Calculated properties

Pt_2 supported on non-terminated Si(100) with a p(2×2) buckled-dimer structure (most stable structure found, including reactions with the surface) was studied in rev-vdW-DF2 (remark: the same calculation in r2SCAN+rVV10 missed its lab check; it reacts with the surface, and a lower structure may well be missing; the program warned about an electronic state), where its E<sub>b</sub>/n relative to isolated gas-phase atoms (positive = bound) equals 5.56 eV.
a 2-atom Co cluster on chlorinated monoclinic HfO2(-111), with 2.3 terminal Cl and 6.9 bridging Cl per nm² (most stable structure found, including reactions with the surface) was studied in HSE06+D3(BJ)//r2SCAN+rVV10 (remark: the same calculation in r2SCAN+rVV10 missed its lab check; it reacts with the surface, and a lower structure may well be missing), where its E<sub>b</sub>/n relative to isolated gas-phase atoms (positive = bound) equals 1.99 eV.
a 6-atom In cluster on a free monolayer of MoS2, with one top S in 16 missing (lowest form found, unreacted with the surface) was studied in HSE06+D3(BJ)//r2SCAN+rVV10 (remark: the same calculation in r2SCAN+rVV10 missed its lab check; a larger cell may hold a lower, longer shape; the program warned about an electronic state; the flat form isn't level), where its E<sub>b</sub>/n relative to isolated gas-phase atoms (positive = bound) equals 2.44 eV.